ordered CdS0.75Se0.25 (P-4m2, no. 115) | DFT (PBEsol) (remark: doubtful) | εs: 10.3
scheelite-type HfO4Si (I4_1/a, no. 88), +2.4% isotropic strain within the (110) plane | DFT (PBEsol) | εs: 15.8 [expt.: unstrained HfO4Si (amorphous): static permittivity 11]
Br6LaNaSr (P3, no. 143) | DFT (PBEsol) | εs: 10.2
ferroelectric orthorhombic O2Zr, -0.5% isotropic strain within the (010) plane | DFT (PBEsol) | εs: 25.6 [expt.: O2Zr (phase not stated): static permittivity 25 (gate dielectric)]
O2RbSb (C2/c, no. 15) | r2SCAN meta-GGA | εs: 9.3
ordered Sc0.2In0.4Ga0.4N (Imm2, no. 44) | DFT (PBEsol) (remark: doubtful) | εs: 12.7
TiSi4C5 (I-4) | DFT (PBEsol) | εs: 14.3
GeHfO4 (I4_1/a, no. 88), -1.2% isotropic strain within the (001) plane | DFT (PBEsol) | εs: 17.6
B-O5Ta2, -1% isotropic strain within the (001) plane | DFT (PBEsol) | εs: 30.8 [expt.: unstrained O5Ta2 (phase not stated): static permittivity 26]
CaCdH2O2F2 (Pm) | DFT (PBEsol) | εs: 7.8
Zn4SSe2Te (I-4) | DFT (PBEsol) (remark: doubtful) | εs: 10.6
KLiZnTe2 (I-4m2) | r2SCAN meta-GGA | εs: 11.7
Cs6H4IBr (C2/m) | DFT (PBEsol) | εs: 8.4
elpasolite AgCl6Cs2In | r²SCAN+D3(BJ) | εs: 8.0
In2O6SiZn (R3, no. 146) | r2SCAN meta-GGA | εs: 14.9
Be2SSe (I-42d), at 12 GPa | DFT (PBEsol) | εs: 7.2
wolframite-type GaO4Ta, -1% [100] uniaxial strain | r2SCAN meta-GGA | εs: 21.2
HRbS (Cmcm, no. 63), under 3 GPa | r2SCAN meta-GGA | εs: 5.7
ordered CaLaAgSe0.5S2.5 (Cm, no. 8) | r2SCAN meta-GGA (remark: doubtful) | εs: 16.7
Li3Tl2Br5 (C2/m), +1% biaxial strain in the (001) plane | DFT (PBEsol) | εs: 15.7
zinc-blende MgSe | DFT-LDA | εs: 7.1
rock-salt PoSr | r2SCAN meta-GGA | εs: 11.3
BeCd2MgS4 (Pm, no. 6) | DFT (PBEsol) | εs: 8.7
ordered CuIn0.5Ga0.5Se2 (I-4, no. 82) | r2SCAN meta-GGA | εs: 10.3